{"formula": "HfO2", "sg": "Pbca", "case": "(001) surface, 15.1 Å film", "xc": "vdW-DF-cx", "ionization energy [eV]": 7.1}
{"formula": "AuInTe2", "sg": "R3m", "xc": "PBE", "a [Å]": 4.623, "c lattice constant [Å]": 22.41, "density [g/cm³]": 6.809, "average nearest-neighbour interatomic distance [Å]": 2.784, "shortest interatomic contact [Å]": 2.696}